First-principles data

| compound | space group | case | method | calculated band gap [eV] |
|---|---|---|---|---|
| tetragonal V₄Al₅(001) | I4/mmm | 7.1 Å thick layer | hybrid DFT (HSE06) | 0.0 |
| monoclinic Ni₄Fe₄CoPd₅ | Pm | - | hybrid DFT (HSE06) | 0.0 |
| monoclinic GeBiSbSe₄ | Pm | - | hybrid DFT (HSE06) | 0.4 |
| CdZn4Se2Te3 | Cm | (010) surface, 6.3 Å film | HISS | 2.9 |
| tetragonal CaScTaIr₂ | I4̄m2 | - | DFT (LDA) | 0.0 |
| tetragonal CaY₂Cu(110) | P4/mmm | 12.4 Å thick layer | r2SCAN+SOC | 0.0 |
| hexagonal Hf₃Pd₂In₃(101̄0) | P6̄2m | 12.9 Å thick layer | DFT (r2SCAN) | 0.0 |
| monoclinic Au₄Cu₅Zn | C2/m | - | hybrid DFT (HSE06) | 0.0 |
| tetragonal Zr₂PtNi₂(100) | P4/mbm | 10.3 Å thick layer | hybrid DFT (HSE06) | 0.0 |
| MgIrGe | P4/nmm | (001) surface, 12.3 Å film | hybrid DFT (HSE06) | 0.0 |
| V5Se2S2 | C2/m | (001) surface, 19.3 Å film | DFT (LDA) | 0.0 |
| tetragonal RbK₂NbO₄ | I4̄2m | - | hybrid DFT (HSE06) | 5.2 |
| monoclinic Sr₄Mg₃Zn₂(110) | C2/m | 12.8 Å thick layer | hybrid DFT (HSE06) | 0.0 |
| tetragonal SrPdAuSn₂(100) | P4/nmm | 7.0 Å thick layer | hybrid DFT (HSE06) | 0.0 |
| rhombohedral ordered In₀.₆Ga₀.₄P₀.₄Sb₀.₆(112̄0) | R3m | 4.3 Å thick layer | hybrid DFT (HSE06) | 1.9 |
| orthorhombic ordered Cd₀.₈Hg₀.₂S₀.₈Te₀.₂(100) | Imm2 | 8.5 Å thick layer | DFT (r2SCAN) | 1.2 |
| BaInTeO6 | P312 | (11-20) surface, 8.2 Å film | hybrid DFT (HSE06) | 0.0 |
| cubic MoCr(111) | Fd3̄m | 13.8 Å thick layer | DFT (r2SCAN) | 0.0 |
| tetragonal FeCo₄Al₃ | P4/mmm | - | hybrid DFT (HSE06) | 0.0 |
| tetragonal Sr₂Au₂Bi | P4/mbm | - | DFT (LDA) | 0.0 |
| tetragonal Hf₄CN | I4₁md | - | hybrid DFT (HSE06) | 0.0 |
| tetragonal Ca₅Au₄In(101) | P4/mmm | 10.5 Å thick layer | DFT-PBEsol | 0.0 |
| MoWSi6C8 | Amm2 | - | DFT (r2SCAN) | 0.0 |
| tetragonal CdSiN₂(110) | I4̄2d | 13.5 Å thick layer | HISS+SOC | 3.4 |
| cubic HfRuFeGa(110) | F4̄3m | 4.3 Å thick layer | hybrid DFT (HSE06) | 0.0 |
| La3NPSb | P21/m | - | hybrid DFT (HSE06) | 0.1 |
| monoclinic ordered In₀.₇₅Ga₀.₂₅Se | Pm | - | PBEsol+D3 | 0.3 |
| orthorhombic PdNiGeSi | Pmn2₁ | - | DFT (r2SCAN) | 0.0 |
| triclinic ordered PdSe₀.₅Te₁.₂₅S₀.₂₅ | P1 | - | r2SCAN+rVV10 | 0.0 |
| perovskite bismuth indate(010) | Pna2₁ | 8.4 Å thick layer | HSEsol | 3.7 |
| CaRu2SO5 | Cm | - | SOGGA | 0.0 |
| SrLa2Sn2 | P4/mbm | - | hybrid DFT (HSE06) | 0.0 |